Simulation summary

r2SCAN+rVV10 run on rhombohedral Sr₂AsBr in #166 finished: κ_L along a at 300 K (BTE, r2SCAN) = 2.46 W/mK, lattice contribution to the thermal conductivity along b at 300 K (Boltzmann transport, r2SCAN meta-GGA) = 2.46 W/mK, c-axis κ_lat at 300 K from first-principles Boltzmann transport (r²SCAN) = 1.46 W/mK, Λ at κ_cum/κ_L = 0.5 (r2SCAN phonon BTE, 300 K) = 12.5 nm, average LTC at 300 K excluding isotope scattering, from r2SCAN Boltzmann transport calculations = 2.14 W/mK, four-phonon scattering rate of heat-carrying phonons normalized to their total rate at 300 K (Boltzmann equation, r2SCAN functional) = 20.8 %
DFT (r2SCAN) run on cubic Al₈SbAs₇ in #216 finished: κ_L along a at 300 K (BTE, r2SCAN) = 57.19 W/mK, lattice contribution to the thermal conductivity along b at 300 K (Boltzmann transport, r2SCAN meta-GGA) = 57.19 W/mK, c-axis κ_lat at 300 K from first-principles Boltzmann transport (r²SCAN) = 57.19 W/mK, Λ at κ_cum/κ_L = 0.5 (r2SCAN phonon BTE, 300 K) = 424.3 nm, average LTC at 300 K excluding isotope scattering, from r2SCAN Boltzmann transport calculations = 57.84 W/mK, four-phonon scattering rate of heat-carrying phonons normalized to their total rate at 300 K (Boltzmann equation, r2SCAN functional) = 13.0 %